Compound  Space group  Case  Functional  Remark  Theoretical VBM–CBM gap [eV]
Zr3NbTi4Ge4 (zirconium niobium titanium germanide)  Amm2  -  OFR2  -  0.00
Sc2Sb2S3Te3  R-3m  -  HISS+SOC  -  0.00
CN2OS2  P2_12_12_1  at 1 GPa  GW (G0W0 from PBEsol)  -  4.27
Fe2RuAl3 intermetallic  P4/mmm  -  HSE06  doubtful: it relaxed to a cell whose proportions differ from the given one's by over 8%  0.00
Tl2Ga2S3Te  P3m1  -  rVV10  -  0.20
NbV2S6 (niobium vanadium sulfide)  R-3  -  v2-sregTM  -  0.00
InAlPSb  R3m  -  HSE06  -  0.35
YAgS2 (yttrium silver sulfide)  P-42_1m  on the lattice of YAgSe2  evGW0@r²SCAN  -  2.39